## amorphous In-Ga-Zn-O (In:Ga:Zn = 1:4:1), Ga atom (bonded to 4 O at 1.84 to 1.94 Å), defect-free, quenched sample 8
HSE06 on r2SCAN geometries results
remark: such values missed their lab check; a learned potential made the glass
quadrupole coupling C_Q of ⁷¹Ga: -13.4 MHz

## hexagonal La2O3 [P-3m1], Ge on La's site, charge 0, spin 1/2, about C3v symmetry, nucleus: O with 5 La at 2.39 to 2.84 Å, 3.39 Å from the atom with the most spin, mean of 3 alike
HSE06 results
remark: this charge is never the stable one
principal ¹⁷O hyperfine value (smallest in size): -3.70 MHz
principal ¹⁷O hyperfine value (middle in size): -3.79 MHz
principal ¹⁷O hyperfine value (largest in size): -7.15 MHz
core-polarization part of the isotropic ¹⁷O hyperfine coupling: 0.72 MHz